Computed values

DFT (PBEsol) gives Ca6Ge2O (Fm-3m) (on the lattice of Ca6Sn2O) (remark: without LO-TO splitting) a top zone-centre optical mode of 313 1/cm.

hybrid DFT (HSE06) predicts that Al3 Cu3 Nb1 Ta1 (P4mm) has an elastic modulus C33 of 199.6 GPa, an elastic modulus C44 of 71.52 GPa, a νH of 0.294, a longitudinal sound speed in the polycrystalline material of 5.498 km s⁻¹, a vt (polycrystal) of 2.967 km s⁻¹ and an elastic Debye temperature θD of 401.8 K.

hybrid DFT (HSE06) predicts that A-type gadolinium oxide (+2.25% shear strain between [1-100] and [0001]) has a frequency of the lowest Γ-point optical mode (negative values denote imaginary frequencies) of 103.5 1/cm.

WC gives cadmium indium selenide (I422) a ΔEf of -0.32 eV/atom.

DFT (PBEsol) gives MgCd4S2Se3 (R3m) (-4.5% uniaxial strain along [0001]) (remark: without LO-TO splitting) a top zone-centre optical mode of 314 1/cm.

DFT (r2SCAN) gives Ag2Rh5 (I4/mmm) (+2% uniaxial strain along [001]) a cell volume per atom of 14.8 Å³ per atom.

PET-OMat-S (machine-learned potential) gives Co1 Cu2 In2 (P3m1) (at 4 GPa) a frequency of the lowest Γ-point optical mode (negative values denote imaginary frequencies) of 107.8 1/cm.

DFT (PBEsol) gives Al1 Sn1 Ti6 (P4/mmm) an elastic modulus C33 of 174.2 GPa, an elastic modulus C44 of 87.71 GPa, a νH of 0.281, a longitudinal sound speed in the polycrystalline material of 6.165 km s⁻¹, a vt (polycrystal) of 3.403 km s⁻¹ and an elastic Debye temperature θD of 441.7 K.

DFT (r2SCAN) gives Co3 La1 Pd2 (Cmmm) (-3% uniaxial strain along [010], other dimensions held) an electronic density of states near the Fermi level (within about 0.2 eV) of 0.814 states/eV per atom, a DOS spin polarization near EF of -66.43 %, a maximum spin magnetic moment on a single atom of 1.912 μB, an E(ε) − E(0) of 9.024 meV per atom and a uniaxial stress (+ tensile, − compressive) of -6.225 GPa.

DFT (r2SCAN) predicts that Au1 Cu1 Rh1 Y1 (Pmmm) (on the lattice of YRhAuAg) has an intrinsic resistivity at 300 K of 11.0 μΩ cm.

DFT (PBEsol) gives Ag1 As1 Ba2 (Fm-3m) (remark: without LO-TO splitting) a top zone-centre optical mode of 100 1/cm.

PET-OMAD-S (machine-learned potential) predicts that Rb2SrCd2S4 (C2/m) has a B0 of 25 GPa.

DFT (r2SCAN) predicts that In3Au4Sn (Im-3m) (on the lattice of Mg3Au4Sn) has a ⟨dNN⟩ of 2.880 Å and a ⟨d⟩ from the In site to its 8 NNs of 2.880 Å.

AM05 gives Br2 Cl2 Ge1 Na2 (Cmmm) (+3% uniaxial strain along [010]) a cell volume per atom of 28.2 Å³ per atom.

r2SCAN+SOC predicts that C2 Hf1 N2 Nb3 (Pmmm) has a cell volume per atom of 11.3 Å³ per atom.

DFT (r2SCAN) predicts that NaMoGa2F6 (Fm-3m) has a ΔEf of -2.23 eV/atom.

DFT (PBEsol) predicts that Ru7Rh (Cmm2) has a cell volume per atom of 13.3 Å³ per atom.

CAM-B3LYP gives As7 P5 Ru3 (P1) a modulus of rigidity (Hill average) of 101.8 GPa, a Young's modulus E in the Hill approximation of 241.7 GPa, a frequency of the highest optical mode at Γ in the computed cell of 455.1 1/cm, a νH of 0.187, a longitudinal sound speed in the polycrystalline material of 6.565 km s⁻¹ and a vt (polycrystal) of 4.073 km s⁻¹.

MACE-MPA-0 (machine-learned potential) gives Ni1 Ta3 (Pm-3n) (on the lattice of Ta3Pd) (remark: without LO-TO splitting) a top zone-centre optical mode of 102 1/cm.

hybrid DFT (HSE06) gives Be1 Cd1 S4 Zn2 (P3m1) (on the lattice of MgBeZn2S4) (remark: without LO-TO splitting) a top zone-centre optical mode of 619 1/cm.

DFT (r2SCAN) gives Ba2 Bi1 O6 Sc1 (R-3) (remark: doubtful) a frequency of the lowest Γ-point optical mode (negative values denote imaginary frequencies) of 34.37 1/cm, an orientationally averaged electronic relative permittivity εr,∞ of 4.638 and a zero-frequency electronic refractive index (directional average) of 2.154.

hybrid DFT (HSE06) predicts that Co2 Mo1 Ta1 W2 (Fmm2) has an electronic density of states near the Fermi level (within about 0.2 eV) of 0.454 states/eV per atom.

HISS gives MgHg4STe4 (Imm2) (-3% uniaxial strain along [001]) a cell volume per atom of 31.8 Å³ per atom.

DFT (r2SCAN) predicts that Si5 Sn1 (I-4m2) (at 3 GPa) (remark: without LO-TO splitting) has a top zone-centre optical mode of 502 1/cm.